c-silicon, carbon interstitial adjacent to a hydrogen interstitial, charge -1, C1 symmetry, atom: the defect's C, with 1 H and 3 Si as neighbours | DFT-r2SCAN | largest eigenvalue of the on-site force-constant matrix (all other atoms held fixed) 34.9 eV/Å² | middle eigenvalue of the on-site force-constant matrix with all other atoms held fixed 27.5 eV/Å² | on-site IFC (softest axis, other atoms fixed) 18.0 eV/Å²
freestanding (110)-oriented monoclinic Hf₀.₅Zr₀.₅O₂ (P21/c) thin film with a thickness of 8 cation layers, Hf and Zr ordered on alternate planes, bare slab biaxially strained by -1.5% | r²SCAN+rVV10 (remark: not checked against measurements) | cation sublattice layer spacing L7–L8 (L1 at the face with the higher vacuum level E_vac) 1.314 Å
amorphous HfO2 with 6.7 OH per nm², reaction [C4H10N]* + Hf(NMe2)4 → NMe2* + [C4H10N]Hf(NMe2)3 (Hf(NMe2)4 = tetrakis(dimethylamido)hafnium) at a full inhibitor layer of butylamine (bound by BuNH2 + OH* → C4H10N* + H2O; 4.2 per nm²), less one molecule per cell,, 1.19 nm² cell | ωB97M-V//r²SCAN+rVV10 (remark: not checked against measurements; from a constrained structure, not a true saddle; one patch of a glass that a learned potential made; the constraint may raise the top; the products lie above the transition state) | ΔE‡ relative to the separated reactants -0.42 eV
CrO₂F₂ as a crystalline solid, layered form in space group P21/c, primitive cell containing 4 formula units | r²SCAN+rVV10//rev-vdW-DF2 (remark: the same calculation in rev-vdW-DF2 missed its lab check on differences between like compounds; melting and decomposition are ignored; the volume may be wrong, to judge by measurements; the crystal's bond lengths may be wrong, to judge by measurements) | log10 vapour pressure (Pa) at -175 °C -6.9 | log10 vapour pressure (Pa) at -125 °C 0.3 | log10 vapour pressure (Pa) at 25 °C 7.2 | sublimation temperature at 1 Torr vapor pressure 171 K
reaction TiI4* + Si* → TiI3* + SiI* on TiSi(210) | non-spin-polarized r²SCAN+rVV10//rev-vdW-DF2 (remark: the same calculation in rev-vdW-DF2 missed its lab check; these minima needn't be the lowest) | forward reaction barrier relative to the local minimum directly before the TS 0.124 eV | activation energy for the back reaction from the local minimum just after the saddle point 0.491 eV
the aqueous cleavage of the Ge-O bond of Ge(OH)2F-OSiH3 (a cluster model of SiGe's oxide) by HF2⁻, 3 further explicit waters, etchant at 1 mol/L, an alternative to the lowest path found, associative path | LC-ωPBE-D3(BJ)/SMD//B3LYP-D4 (remark: this method missed its lab check) | overall free-energy barrier ΔG‡ (25 °C, largest climb from the reactants or any earlier minimum) 35.3 kJ mol⁻¹
amorphous In-Ga-Zn oxide (In:Ga:Zn = 1:4:1), O atom (bonded to 3 Ga; 3.63 Å from the defect) at interstitial H (charge +1; as a hydroxyl; nearest metals Ga at 2.3 Å, Zn at 2.5 Å, Ga at 2.5 Å, Ga at 2.5 Å and Zn at 2.8 Å) | DFT-r2SCAN (remark: such values missed their lab check; a learned potential made the glass) | ¹⁷O quadrupolar coupling constant C_Q 4.38 MHz | EFG asymmetry parameter η 0.83
the gas-phase reaction [Cu(triaz)]2 → 2 Cu(triaz), triaz: 1,3-diisopropyltriazenido | a collision-limit estimate on r²SCAN-D4//PBE0-D3(BJ) (remark: not checked against measurements; the functionals disagree widely) | upper bound on log10(k∞/s⁻¹) at 200 °C -29.8 | upper bound on log10(k∞/s⁻¹) at 300 °C -20.9 | upper bound on log10(k∞/s⁻¹) at 400 °C -14.6
a-SiO₂ with a surface OH coverage of 4.1 per nm², HfI4 adsorbed on a full inhibitor layer of (dimethylamino)trimethylsilane (bound by SiMe3(NMe2) + H* → SiC3H9* + C2H7N; 2.8 per nm²), 1.45 nm² supercell | rev-vdW-DF2//r²SCAN+rVV10 (remark: not checked against measurements; one patch of a glass that a learned potential made; the slab has a lower form) | adsorption energy for molecular (undissociated) adsorption, negative if favourable -0.37 eV
an isolated pair of neutral F and Zn atoms, lowest electronic state found, relative to the separate atoms | scalar-relativistic r²SCAN (remark: not checked against measurements) | V(r = 1 Å) 34.88 eV | V(r = 1.1 Å) 18.61 eV | V(r = 1.2 Å) 8.851 eV | V(r = 1.3 Å) 3.129 eV | V(r = 1.4 Å) -0.130 eV | V(r = 1.5 Å) -1.903 eV
otherwise hydrogen-covered 4H-SiC(0001), reaction B(CH3)3(g) → B(CH3)2* + CH3* (dissociative adsorption) at two neighbouring top atoms (bare Si and bare Si), 0.98 nm² surface cell | HSE06-D3(BJ)//r²SCAN+rVV10 (remark: r2SCAN+rVV10 missed its lab check on barriers; a spin crossing wasn't calculated; its electronic state is in doubt) | ΔETS with reactants at infinite separation as reference -0.96 eV
bare amorphous InGaZnO4, Cl atom (in Cl3Si; bonded to Si; one of 2 alike) of reacted SiCl4 (split into Cl3Si (on O and Zn) and Cl (on Ga)), coverage 0.86 per nm² | PBEsol ΔSCF on r²SCAN+rVV10 geometries (remark: not checked against measurements; one small patch, and a learned potential made the glass; other products may be lower) | Cl 2p3/2 binding energy shift relative to Cl bonded to Si in gas-phase SiCl₄ -0.92 eV
amorphous In-Ga-Zn oxide (In:Ga:Zn = 1:1:2), O atom (neighbours Ga at 1.92 Å (which has 6 O), In at 2.01 Å (5 O), In at 2.28 Å (6 O); 2.87 Å from the defect) at an O vacancy holding one H (charge +1; as H on metal; the missing O was bonded to 1 In, 1 Ga and 2 Zn; nearest metals Zn at 1.9 Å, Zn at 1.9 Å, In at 2.3 Å, Ga at 2.9 Å and Ga at 3.6 Å) | HSE06 on r²SCAN geometries (remark: such values missed their lab check; a learned potential made the glass) | ¹⁷O quadrupolar coupling constant C_Q -5.32 MHz | EFG asymmetry parameter η 0.85
hafnium monocarbide (HfC) (#225), copper diffusion by exchange with a vacancy, occupying the C lattice site, associated with a missing C atom | optB86b-vdW on r²SCAN geometries (remark: not checked against measurements; activation energies built on it missed their lab check) | activation energy for migration in three dimensions 3.45 eV | E_saddle,max (solute hops) − E_min (solute–vacancy pair) 1.84 eV
clean (111) surface of copper, O atom (bonded to H and S) of intact adsorbed MeSO3H, coverage = 1.14/nm2 | r²SCAN ΔSCF on r²SCAN+rVV10 geometries (remark: not checked against measurements) | core-level O 1s binding-energy shift (relative to O bonded to H and S in gaseous MeSO3H, after adding the adsorbate-free surface's work function) -2.20 eV | initial-state part of the O 1s shift (relative to O bonded to H and S in gaseous MeSO3H, after adding the adsorbate-free surface's work function) 0.42 eV | final-state (screening) part of the O 1s shift (relative to O bonded to H and S in gaseous MeSO3H, after adding the adsorbate-free surface's work function) -2.62 eV
initially bare Mo(110), after adsorbing 10.7 S per nm², reaction 1/2 S2(g) → S(surface), 0.84 nm² cell | RPBE//r²SCAN+rVV10 (remark: r2SCAN+rVV10 missed its lab check) | mean energy change of the reaction on going from zero to this coverage -2.52 eV | average reaction energy from 7.2 per nm² to this coverage -1.33 eV